Crystal; Space group; Theory; Remark; Mixing energy relative to V2W and Cr2W in the I4/mmm structure [meV per atom]
VCr3W2; Amm2; WC; doubtful: it includes the strain energy of another functional's geometry; -42.93